Computed values

crystal	symmetry	system	theory	remark	result
Rh₅Au intermetallic	P4/mmm, no. 123	-	DFT-PBEsol	-	density of electronic states g(E) within roughly 0.2 eV on either side of the Fermi level 1.382 states/eV per atom
MgCuAl intermetallic	Imma, no. 74	at 10 GPa	r2SCAN+D3(BJ)-ATM	-	density of electronic states g(E) within roughly 0.2 eV on either side of the Fermi level 0.189 states/eV per atom
Hf₂GaBi₃ intermetallic	P4̄m2, no. 115	-1.5% biaxial strain in the (001) plane	DFT-HSE06	-	density of electronic states g(E) within roughly 0.2 eV on either side of the Fermi level 0.307 states/eV per atom; energy relative to the unstrained structure 6.601 meV per atom; average in-plane stress (tensile positive) -3.041 GPa
RhCu₅ intermetallic	P4/mmm, no. 123	-	AM05	-	density of electronic states g(E) within roughly 0.2 eV on either side of the Fermi level 0.678 states/eV per atom
Rh₂ZnIn intermetallic	P4/mmm, no. 123	-1% biaxial strain in the (110) plane	HISS	-	density of electronic states g(E) within roughly 0.2 eV on either side of the Fermi level 0.235 states/eV per atom; avg. Fermi velocity vF 8.535 10⁵ m/s; energy relative to the unstrained structure 3.384 meV per atom; average in-plane stress (tensile positive) -3.809 GPa
CaLuZn intermetallic	I4mm, no. 107	on the lattice of CaLaZn	DFT-HSE06	-	density of electronic states g(E) within roughly 0.2 eV on either side of the Fermi level 0.692 states/eV per atom; avg. Fermi velocity vF 4.592 10⁵ m/s
AlB2-type YSi₂	-	+2.4% uniaxial strain along [1-100]	DFT-r2SCAN	-	density of electronic states g(E) within roughly 0.2 eV on either side of the Fermi level 0.506 states/eV per atom; avg. Fermi velocity vF 7.360 10⁵ m/s; uniaxial stress σ (positive in tension) -1.887 GPa
MgNi₃S₄ (magnesium nickel sulfide)	P4̄3m, no. 215	+4.5% shear strain between [001] and [110]	DFT (LDA)	-	density of electronic states g(E) within roughly 0.2 eV on either side of the Fermi level 0.800 states/eV per atom; energy relative to the unstrained structure 2.412 meV per atom; shear stress component 1.071 GPa
ZrNbRu₂ intermetallic	Fm3̄m, no. 225	-	HISS	-	density of electronic states g(E) within roughly 0.2 eV on either side of the Fermi level 0.314 states/eV per atom; avg. Fermi velocity vF 6.050 10⁵ m/s
ScTiW₄ intermetallic	F4̄3m, no. 216	-	BEEF-vdW	-	density of electronic states g(E) within roughly 0.2 eV on either side of the Fermi level 0.784 states/eV per atom; arithmetic mean of the Voigt and Reuss shear moduli 78.88 GPa; VRH Young's modulus 208.8 GPa; C11 278.5 GPa; C12 156.5 GPa; C44 93.65 GPa
CoSn intermetallic	P6₃/mmc, no. 194	-	SOGGA	-	density of electronic states g(E) within roughly 0.2 eV on either side of the Fermi level 0.975 states/eV per atom; avg. Fermi velocity vF 3.197 10⁵ m/s
LiRu₂B₂ (lithium ruthenium boride)	P4/mbm, no. 127	-	AM05	-	density of electronic states g(E) within roughly 0.2 eV on either side of the Fermi level 0.426 states/eV per atom
LaAgZnAl₂ intermetallic	Imm2, no. 44	-	WC	-	density of electronic states g(E) within roughly 0.2 eV on either side of the Fermi level 0.482 states/eV per atom
In₂Se (indium selenide)	P3̄m1, no. 164	-0.5% biaxial strain in the (11-20) plane	DFT-HSE06	-	density of electronic states g(E) within roughly 0.2 eV on either side of the Fermi level 0.260 states/eV per atom; avg. Fermi velocity vF 8.717 10⁵ m/s; energy relative to the unstrained structure 0.271 meV per atom; average in-plane stress (tensile positive) -0.312 GPa
CrB₄ (chromium boride)	Immm, no. 71	+0.8% uniaxial strain along [100]	MVS	-	density of electronic states g(E) within roughly 0.2 eV on either side of the Fermi level 0.112 states/eV per atom
Rh₂PtCu₃ intermetallic	Amm2, no. 38	-	DFT-r2SCAN	-	density of electronic states g(E) within roughly 0.2 eV on either side of the Fermi level 1.085 states/eV per atom
Ge₃C	C2/m, no. 12	-	DFT (LDA)	-	density of electronic states g(E) within roughly 0.2 eV on either side of the Fermi level 0.051 states/eV per atom; arithmetic mean of the Voigt and Reuss shear moduli 82.57 GPa; VRH Young's modulus 198.3 GPa; Hill-averaged Poisson ratio 0.201; theoretical Vickers hardness (Hv, empirical model) 12.47 GPa; speed of sound (longitudinal, polycrystalline) 6.108 km/s
TaNb₂Si₂ (tantalum niobium silicide)	P4/mbm, no. 127	-	DFT-PBEsol	-	density of electronic states g(E) within roughly 0.2 eV on either side of the Fermi level 0.617 states/eV per atom; arithmetic mean of the Voigt and Reuss shear moduli 124.6 GPa; VRH Young's modulus 312.6 GPa; C11 377.9 GPa; C12 148.7 GPa; C13 137.0 GPa
CaCu₄P₂ (calcium copper phosphide)	R3̄m, no. 166	-	DFT-r2SCAN	-	density of electronic states g(E) within roughly 0.2 eV on either side of the Fermi level 0.186 states/eV per atom
Ta₅Ru intermetallic	C2/m, no. 12	+3% uniaxial strain along [010]	DFT-PBEsol	-	density of electronic states g(E) within roughly 0.2 eV on either side of the Fermi level 0.665 states/eV per atom; energy relative to the unstrained structure 10.54 meV per atom; uniaxial stress σ (positive in tension) 6.612 GPa
MnNiPdSe₆ (manganese nickel palladium selenide)	P312, no. 149	-	DFT-PBEsol	not the ground state	density of electronic states g(E) within roughly 0.2 eV on either side of the Fermi level 0.375 states/eV per atom; spin polarization near the Fermi level 12.71 %; max. atomic spin moment ms 3.262 μ_B
Ti₄CuZn intermetallic	P4/mmm, no. 123	-	DFT (LDA)	-	density of electronic states g(E) within roughly 0.2 eV on either side of the Fermi level 0.921 states/eV per atom
SnSi3	P-6m2	-	DFT-r2SCAN	-	density of electronic states g(E) within roughly 0.2 eV on either side of the Fermi level 0.095 states/eV per atom
NiAu₂Ga intermetallic	Pmmm, no. 47	-	DFT-HSE06	-	density of electronic states g(E) within roughly 0.2 eV on either side of the Fermi level 0.362 states/eV per atom; avg. Fermi velocity vF 7.847 10⁵ m/s
TaPt₂ intermetallic	Immm, no. 71	-	MS2	-	density of electronic states g(E) within roughly 0.2 eV on either side of the Fermi level 0.513 states/eV per atom; avg. Fermi velocity vF 6.157 10⁵ m/s
Si₂Al	P4/mmm, no. 123	on the lattice of Ga2Al	WC	-	density of electronic states g(E) within roughly 0.2 eV on either side of the Fermi level 0.508 states/eV per atom
Zr₂N (zirconium nitride)	I4₁/amd, no. 141	+3% biaxial strain in the (001) plane	mBEEF	-	density of electronic states g(E) within roughly 0.2 eV on either side of the Fermi level 0.497 states/eV per atom; energy relative to the unstrained structure 28.61 meV per atom; average in-plane stress (tensile positive) 8.852 GPa
WAu5	Cmmm	-	DFT (LDA)	-	density of electronic states g(E) within roughly 0.2 eV on either side of the Fermi level 0.832 states/eV per atom
Mo₄AlPt₃ intermetallic	Amm2, no. 38	-	r2SCAN+SOC	-	density of electronic states g(E) within roughly 0.2 eV on either side of the Fermi level 0.584 states/eV per atom
L10 PtPd	P4/mmm	-	DFT (LDA)	-	density of electronic states g(E) within roughly 0.2 eV on either side of the Fermi level 1.796 states/eV per atom; avg. Fermi velocity vF 3.439 10⁵ m/s
ZnSn intermetallic	P6̄m2, no. 187	-	DFT-r2SCAN	-	density of electronic states g(E) within roughly 0.2 eV on either side of the Fermi level 0.430 states/eV per atom; avg. Fermi velocity vF 13.48 10⁵ m/s; Drude plasma energy ħω_p averaged over directions 10.40 eV; free-carrier plasma energy in the ab plane 10.63 eV; unscreened plasma frequency along c 9.943 eV; ρ × λ (directional average) 6.840 10⁻¹⁶ Ω m²
TiCl₃ (titanium chloride)	R3̄, no. 148	at 3 GPa	DFT (LDA)	-	density of electronic states g(E) within roughly 0.2 eV on either side of the Fermi level 0.600 states/eV per atom; spin polarization near the Fermi level 84.32 %; max. atomic spin moment ms 0.951 μ_B